At the r²SCAN+rVV10 level, one Kr atom in amorphous-phase Ga2O3 (at one cell's bottleneck, in a ring of 6 Ga and 6 O atoms, centred 1.69 Å from the nearest atom of the undisturbed glass, closest contact Kr to O 2.55 Å) (remark: a learned potential made the glass; bonds of the glass change) shows a hopping distance for the barrier crossing of 2.4 Å, a net displacement of the most displaced host atom in the barrier-crossing event of 1.7 Å, a barrier height of that single hop above the higher of its two minima, at coarser numerical settings of 0.34 eV and a barrier height of that single hop above the lower of its two minima, at coarser numerical settings of 1.60 eV.

At the HSE06 ΔSCF on r²SCAN geometries level, a Ga atom (neighbours O at 1.84, 1.85 and 1.93 Å; H at 1.57 Å; nearest metal In at 2.98 Å; 1.57 Å from the defect) at an O vacancy holding one H (charge +1; as H on metal; the missing O was bonded to 1 In and 2 Ga; nearest metals Ga at 1.7 Å, Ga at 2.1 Å, In at 2.5 Å, Ga at 3.0 Å and Zn at 3.6 Å) in a-In–Ga–Zn–O with cation ratio In:Ga:Zn = 3:2:1 (remark: not checked against measurements; a learned potential made the glass; without the cell's charged background, about 0.2 eV higher per unit of positive charge) shows a ΔBE(Ga 2p) relative to the Ga mean in the defect-free film of -0.30 eV.

According to PBEsol on r²SCAN geometries, the recoil ejection of HfF5 from the surface of initially bare amorphous HfO2, with O replaced by 2 F at 5.0 per nm² (HfF5 with its shared ligands kicked outward normal to the surface, its Hf bonded to 1 surface F atoms and its F atoms making 4 bonds to surface Hf, Hf 1.87 Å under the uppermost atom, 1.19 nm², 0 K) (remark: not checked against measurements; a learned potential made the glass) has an unrelaxed binding energy of HfF5 (cost of removal as a neutral unit, all atoms fixed) of 12.07 eV.

At the r²SCAN+rVV10 with HSE06 band edges + a hydrogenic model with r²SCAN's band mass level, a Ba substitutional on Bi in rhombohedral bismuth telluride (space group #166) (under the most favourable growth conditions for the dopant, Δμ_Ba = -3.95 eV and Δμ_Bi = -0.28 eV relative to the elemental phases) (remark: not checked against measurements) shows an E_f(q = 0, EF = E_VBM) of 1.34 eV.